PBEsol + spin-orbit coupling + Landauer transport run on Sn at the Σ5 [001] symmetric tilt grain boundary with (210) boundary plane in fcc Ir, substitutional solute on the Ir site, 6.05 atoms nm⁻² (remark: the same calculation in r2SCAN missed its lab check on pure metals' clean boundaries; may not be converged) finished: specific resistance added to the clean boundary's = 0.473 fΩ m², specific resistance = 0.970 fΩ m², mean electron reflection probability = 65.5 %, Landauer conductance per area = 0.6755 ×10¹⁵ S/m²
optB88-vdW//rev-vdW-DF2 run on surface reaction Ti(NH₃)I_ads → Ti(NH₃)_ads + I_ads on TiN(100), N/Ti termination (remark: the same calculation in rev-vdW-DF2 missed its lab check; the top lies below the separated reactants or products) finished: activation barrier from the adsorbed reactant = 0.60 eV
RPBE//rev-vdW-DF2 run on adsorbed layer of N,N'-dimethylacetamidinate (Me-amd) ligands on cobalt (0001), 0.85 nm² cell, Me-amd: N,N'-dimethylacetamidinate (remark: not checked against measurements; a forced packing, past saturation) finished: mean formation energy per adsorbate (4.7 per nm², against CH4(g), NH3(g) and H2(g)) = 7.52 eV
r²SCAN+rVV10//rev-vdW-DF2 run on CCHC adsorbed on Al-terminated Al3Ti(110) (remark: the same calculation in rev-vdW-DF2 missed its lab check) finished: formation energy (against CH4(g) and H2(g)) = 4.58 eV
HSE06 on r²SCAN geometries run on amorphous In-Ga-Zn oxide (In:Ga:Zn = 3:1:1), O atom (bonded to 2 In, 1 Ga and 1 Zn; to 2 In and 2 Zn without the defect; 2.77 Å from the defect) at interstitial H (charge -1; as a hydroxyl; nearest metals In at 2.7 Å, In at 2.8 Å, In at 2.9 Å, In at 3.0 Å and Zn at 3.1 Å) (remark: such values missed their lab check; a learned potential made the glass; metals trap two of the electrons, and in HSE06 such forms are almost never as stable as charge +1; includes a lasting rearrangement of the glass) finished: quadrupole coupling C_Q of ¹⁷O = 4.34 MHz
PBE0-D3(BJ) run on gas-phase reaction [Ga(OH)]2 → 2 Ga(OH) (remark: not checked against measurements) finished: dissociation enthalpy at 298 K = 112.0 kJ/mol, reaction entropy at 298 K and 1 bar = 163 J/(mol K)
DFT-HSE06 run on CaPd2P2 [I4/mmm], r2SCAN structure finished: mean Fermi velocity = 8.15 ×10⁵ m/s
r²SCAN+rVV10 run on low-k organosilicate glass (SiCOH) with a 2:3 CH3:Si ratio (Si₂₇C₁₈O₄₅H₅₄ supercell), reaction Si-O + H2 → Si-H + H-O of one molecule with one Si-O bond, selected typical bond: 1.64 Å, target Si coordination: 3 O and 1 C, leaving O coordination: 2 Si, bond angle at that O: 134°, reported for the reaction's final state (remark: the glass is a bond-switching model) finished: distance from the attacked Si to the leaving O = 3.97 Å, distance from the attacked Si to the molecule's attacking H = 1.47 Å, distance from the molecule's attacking H to the transferred H = 1.85 Å, distance from the leaving O to the transferred H = 0.97 Å
ωB97X-D3(BJ) run on gaseous BaMe2⁺, doublet, cation of: dimethylbarium finished: shortest Ba-C distance (center to ligand) = 2.491 Å, longest Ba-C distance (center to ligand) = 3.005 Å, C-Ba-C angle = 84 degrees
r²SCAN+rVV10 run on W(110) (clean surface), reaction [C5H4N]* + Mo(CO)6 → [C5H4N]Mo(CO)5* + CO at a full inhibitor layer of pyridine (bound by pyridine → C5H4N* + ½ H2; 4.7 per nm²), 1.48 nm² surface unit cell (remark: not checked against measurements) finished: reaction energy (from the separated reactants to the adsorbed products) = 1.56 eV, reaction energy (from the separated reactants to the separated products) = 1.68 eV
r²SCAN+rVV10 run on Cl at the CSL interface of Rh(111) with two graphene layers, solute coverage of one atom per 0.81 nm², surface unit cells matched 13:16, relative rotation 13.9°, -1.6% and -1.6% strain on graphene (remark: not checked against measurements; an idealized interface, with no sites tried inside the graphene; the host has moments that may be an artifact) finished: free-surface segregation energy from a substitutional site in bulk Rh (negative if bound) (solute on the Rh fracture surface) = -5.07 eV
DFT-r2SCAN run on germanium [#227], carbon replacing germanium at the Shockley partial of 90° character, Burgers vector 1/6⟨112⟩, line along ⟨110⟩, glide plane (111), core structure: glide set, with the double-period reconstruction, one defect per 16.1 Å of line finished: distance from C to its nearest atom (at the core, charge 0) = 2.05 Å, Löwdin charge of C (at the core, charge 0) = -0.64 e, distance of its best site from the core's centre (charge 0) = 4.4 Å, excess Voronoi volume of its best site in the clean core (charge 0) = -5.8 %
transition-state theory on r²SCAN+rVV10 run on Ru(0001) (clean surface), butanal adsorbed, 1.01 nm² surface unit cell finished: Arrhenius activation energy of molecular desorption (250 °C) = 1.67 eV, log10 of the prefactor of molecular desorption in s⁻¹ (250 °C) = 18.3, log10 of the rate constant of molecular desorption in s⁻¹ (150 °C) = -1.5, log10 of the rate constant of molecular desorption in s⁻¹ (250 °C) = 2.3, log10 of the rate constant of molecular desorption in s⁻¹ (350 °C) = 4.8, log10 of the rate constant of molecular desorption in s⁻¹ (450 °C) = 6.7
optB88-vdW//rev-vdW-DF2 run on reaction Mo(NH2)(Cp)* → MoCp(NH)* + H* on Mo/N-terminated β-Mo2N(001) (remark: the same calculation in rev-vdW-DF2 missed its lab check) finished: activation barrier from the adsorbed reactant = 1.00 eV
B2GP-PLYP-D3(BJ)//ωB97X-D3(BJ) run on the gas-phase dissociative electron attachment e⁻ + OsOF4 → OsOF3⁻ + F (remark: not checked against measurements) finished: thermochemical threshold energy at 0 K = 0.26 eV
PBE0-D3(BJ)//ωB97X-D3(BJ) run on gas-phase ion-pair formation e⁻ + GeMe3(CF3) → GeMe2(CF3)⁺ + CH3⁻ + e⁻ (remark: not checked against measurements) finished: thermochemical threshold energy at 0 K = 10.66 eV
DFT-r2SCAN run on amorphous InGaZnO4, 10 O atoms (those within 4 Å of the defect) at interstitial H (charge -1; as H on metal; nearest metals Zn at 1.7 Å, Zn at 1.7 Å, In at 2.6 Å, Ga at 3.3 Å and Zn at 3.3 Å) (remark: not checked against measurements; a learned potential made the glass; usually not the lowest form at this charge; without the cell's charged background, about 0.2 eV higher per unit of positive charge) finished: mean initial-state O 1s binding-energy shift (relative to the same atoms without the defect) = -0.08 eV
rev-vdW-DF2 run on 3-atom Ta cluster on α-SiO₂(101) (cristobalite) with a surface F density of 4.9 nm⁻², lowest-energy isomer identified, without surface reaction (remark: the same calculation in r2SCAN+rVV10 missed its lab check; an atom lies within the surface; rests on an intact structure that is metastable against reacting with the surface; the program warned about an electronic state; the flat form isn't level) finished: energy to detach one atom as an isolated adatom = 5.90 eV
CCSD(T)//ωB97X-D3(BJ) run on gaseous Fe(OH), name: hydroxoiron (remark: not checked against measurements) finished: anion vertical detachment energy = 1.29 eV
DFT-r2SCAN run on interstitial H near the interface of Si₃N₄ with Al₀.₂₅Ga₀.₇₅N of either polarity, in Al₀.₂₅Ga₀.₇₅N, 5.8 Å from interface 2 on its N face (0001̄) facing Si₃N₄, relaxed with 1 N bond(s) at charge +1 and 3 Al bond(s) at charge -1 (remark: one site in one model; one charge is only metastable; the H stays a proton, with its electrons on the stack's own atoms; the same calculation in HSE06 missed its lab check) finished: transition level above valence band of Al0.25Ga0.75N (+1/0) = 3.95 eV
optB88-vdW//rev-vdW-DF2 run on SiClI₂ on Si/Ti-terminated Ti₅Si₃(0001) (remark: the same calculation in rev-vdW-DF2 missed its lab check; the program warned about an electronic state; some starts fell apart, so it may be short-lived) finished: formation energy (against HCl(g), SiH4(g), HI(g) and H2(g)) = -5.38 eV
r²SCAN+rVV10 run on Lu-doped zinc-blende Al₀.₇₅Sc₀.₂₅N (4.17% of cations replaced), fully relaxed, single Al₃₄Sc₁₂Lu₂N₄₈ SQS finished: effective coordination number of N = 3.8, mean bond length of N = 1.944 Å
B2GP-PLYP-D3(BJ)//ωB97X-D3(BJ) run on dissociative ionization of gaseous CoH₂F by electron impact to give rearranged CoH₂⁺, neutral F and 2 outgoing electrons (remark: not checked against measurements; a ground state's spin is unsure; a species has a lower, rearranged form) finished: thermochemical threshold energy at 0 K = 10.42 eV
DFT (LDA) run on rutile TiO2 with 1 Y for Ti and 1 interstitial H in 8 formula units, lowest arrangement found, stress-free, space group P1, the ideal rutile cell's axes a ≤ b, single domain at 0 K and fixed strain (remark: the same calculation in r2SCAN+rVV10 missed its lab check; undoped rutile TiO2 comes out much too soft) finished: mean static permittivity = 67.3, static permittivity along a = 59.3, static permittivity along b = 66.7, static permittivity along c = 75.8
HSE06-D3(BJ)//r²SCAN+rVV10 run on clean 2×1 Si(001) with all top-layer sites occupied by arsenic, neutral As atom on Si's site, surface cell area 2.36 nm² (remark: r2SCAN+rVV10 missed its lab check; its electronic state is in doubt) finished: segregation energy from the ninth atomic layer to the second atomic layer (negative if favourable) = 0.11 eV, segregation energy from the ninth atomic layer to the third atomic layer (between the dimer rows) (negative if favourable) = 0.15 eV, segregation energy from the ninth atomic layer to the third atomic layer (under a dimer row) (negative if favourable) = -0.07 eV, segregation energy from the ninth atomic layer to the fourth atomic layer (between the dimer rows) (negative if favourable) = 0.09 eV, segregation energy from the ninth atomic layer to the fourth atomic layer (under a dimer row) (negative if favourable) = -0.04 eV, segregation energy from the ninth atomic layer to the sixth atomic layer (negative if favourable) = -0.01 eV
LAK on r²SCAN geometries run on amorphous 2:1:1 indium-gallium-zinc oxide, O atom (bonded to 1 In and 3 Zn at 1.97 to 2.16 Å), undefected host, quenched structure no. 5 (remark: such values missed their lab check; a learned potential made the glass) finished: quadrupole coupling C_Q of ¹⁷O = 2.81 MHz
B2GP-PLYP-D3(BJ)//ωB97X-D3(BJ) run on dissociation of AuF₂ into AuF and F in the gas phase (remark: not checked against measurements; includes a large, rough spin-orbit shift; an electronic state is unsure) finished: bond dissociation energy at 0 K = 2.91 eV
transition-state theory on r²SCAN+rVV10 run on hydroxylated monoclinic ZrO2(-111), with 4.5 bridging OH per nm², MoO2Cl2 adsorbed on a full inhibitor layer of butanethiol (bound by BuSH + OH* → C4H9S* + H2O; 3.0 per nm²), 1.33 nm² cell (remark: not checked against measurements; with estimated vibrations) finished: log10 of the prefactor of molecular desorption in s⁻¹ (400 °C) = 18.7
DFT-PBEsol run on Cu [Fm-3m], randomly placed interstitial H atoms, 5.8 per 100 lattice sites finished: typical distance from H to the nearest H = 3.06 Å, typical distance from H to the nearest Cu = 1.81 Å, typical distance from Cu to the nearest Cu = 2.50 Å
ωB97M-V/SMD//B3LYP-D4 with 12 explicit outer waters run on the aqueous equilibrium [CeF(H2O)7]³⁺ + F⁻ ⇌ [CeF2(H2O)6]²⁺ + H2O (remark: this method missed its lab check; the method's mean absolute error on like measurements is 1.8 log units) finished: log10 of the binding constant at 25 °C = 6.2, standard Gibbs energy of reaction at 25 °C = -35.5 kJ/mol
r²SCAN-D4//ωB97X-D3(BJ) run on gas-phase dissociative electron attachment e⁻ + Ru(EtCp) → Ru + EtCp⁻ (remark: not checked against measurements; an atom's spin-orbit lowering may be too small) finished: thermochemical threshold energy at 0 K = 1.51 eV
a collision-limit estimate on ωB97M(2)//PBE0-D3(BJ) run on gas-phase reaction AuMe(PMe3) → AuMe + PMe3 (remark: not checked against measurements) finished: log10 of an upper bound on the high-pressure rate constant in s⁻¹ (200 °C) = -4.3, log10 of an upper bound on the high-pressure rate constant in s⁻¹ (300 °C) = -0.5, log10 of an upper bound on the high-pressure rate constant in s⁻¹ (400 °C) = 2.2